DFT results

crystal, symmetry, method, remark, formation energy [eV per atom]
ZnTi5, "P4/mmm, No. 123", DFT (LDA), doubtful: it includes the strain energy of another functional's geometry, -0.03
strontium zinc oxide, "P3_121, No. 152", SevenNet-l3i5 (machine-learned potential), -, -2.08
ScCuHfS4, Imma, AM05, doubtful: it includes the strain energy of another functional's geometry, -1.38
Sn3TeS3Se2, Cm, DFT (LDA), -, -0.39
r-BS, R-3m, SG4, doubtful: it includes the strain energy of another functional's geometry, -0.41
Al6ScY2, "P6/mmm, No. 191", DFT-HSE06, -, -0.55
Ga8InCd3, "P-4m2, No. 115", DFT-PBEsol, -, 0.08
Ga3AlSb2PN, Pm, r2SCAN+SOC, -, -0.26
Al4AsSb3, P3m1, WC, doubtful: it includes the strain energy of another functional's geometry, -0.19
Zn3CdSe2Te2, "Cm, No. 8", TM, doubtful: it includes the strain energy of another functional's geometry, -0.44
Al6CuIr2, "P-3m1, No. 164", rVV10, -, -0.53
CuPt3Mo4, "Cmm2, No. 35", DFT-HSE06, doubtful: it includes the strain energy of another functional's geometry, -0.20